Computed values

crystal; space group; case; theory; result
LiYPtGe; F-43m, No. 216; -; DFT (PBE); "ρ 8.01 g cm⁻³; E_coh 4.45 eV/atom; density of states at the Fermi energy 0.49 per eV per atom"
half-Heusler LiMgSb; F-43m; -; DFT (PBE); volume per atom 24.6 Å³ per atom
SrHfF6; Fm-3m, No. 225; -; HSE06 hybrid DFT; "calculated minimum direct energy gap 9.26 eV; ρ 3.63 g cm⁻³; energy relative to competing phases -30 meV/atom"
Ba4Fe3SnO12; Im-3, No. 204; -; r2SCAN meta-GGA; magnetic moment per atom 0.60 Bohr magnetons per atom
Ca2Bi2TeCl5; P-3m1, No. 164; -; r²SCAN+rVV10; volume per atom 30.2 Å³ per atom
Tl2AgBSe4; P-1, No. 2; -; r²SCAN+rVV10; ΔE_f -0.26 eV/atom
KRuO3; R-3, No. 148; -; r²SCANh; ΔE_f -1.39 eV/atom
CoTh2N3; Immm, No. 71; -; r2SCAN meta-GGA; magnetic moment per atom 0.00 Bohr magnetons per atom
YCuAs2; P4/nmm, No. 129; no spin; r2SCAN meta-GGA; "ρ 6.70 g cm⁻³; E_coh 4.37 eV/atom; density of states at the Fermi energy 0.208 per eV per atom"
NaSr2GdTe4; I-4m2, No. 119; -; r²SCAN+rVV10; "ρ 5.28 g cm⁻³; E_coh 4.15 eV/atom"
CuBeN; I4/mmm, No. 139; -; HSE06 hybrid DFT; volume per atom 9.8 Å³ per atom
SrSiF6; P42/mcm, No. 132; -; HSE06 hybrid DFT; calculated minimum direct energy gap 9.76 eV
ScHfIr8; Amm2, No. 38; no spin; r2SCAN meta-GGA; "rigidity modulus 168 GPa; tensile modulus 425 GPa"
FeBrF2; C2221; -; r²SCAN+U; "ρ 4.51 g cm⁻³; energy relative to competing phases 96 meV/atom"
CsTlO2; R-3m; -; PBEsol, fully quasi-harmonic; fully quasi-harmonic average linear thermal expansivity at 300 K using the PBEsol functional 20.7 ×10⁻⁶ K⁻¹
Li3Ag3F13; P-1; -; r2SCAN meta-GGA; magnetic moment per atom 0.05 Bohr magnetons per atom
Cm2Ti2O7; Fd-3m, No. 227; -; r2SCAN meta-GGA; calculated bandgap energy 2.34 eV
Ba2CoO3I; P4/nmm, No. 129; -; r²SCAN+U+rVV10; energy change from FM to the most stable non-FM ordering -166 meV per magnetic atom
Rb2PbCl6; Fm-3m, No. 225; -; Slack's formula on r²SCAN+rVV10's elastic constants; Slack-model lattice thermal conductivity κ_L at 300 K 0.8 W/mK
Li2Ni3Al2O8; P1, No. 1; -; r²SCAN+U; magnetic moment per atom 0.00 Bohr magnetons per atom
NaLiRe2O8; C2; -; r2SCAN meta-GGA; ΔE_f -1.96 eV/atom
Li8Sr; P4/nnc, No. 126; -; r2SCAN meta-GGA; "ρ 1.04 g cm⁻³; E_coh 1.56 eV/atom; density of states at the Fermi energy 0.54 per eV per atom"
PbFe2O4; P6322, No. 182; -; r²SCAN+U; magnetic moment per atom 0.00 Bohr magnetons per atom
KLaMn4As4; P4/mmm, No. 123; -; r2SCAN meta-GGA; "maximum local moment m_max 3.81 μ_B; saturation magnetisation μ_0M_s 0.00 T; magnitude of the spin polarisation of the Fermi-level density of states 0.0 %; energy change from FM to the most stable non-FM ordering -346 meV per magnetic atom"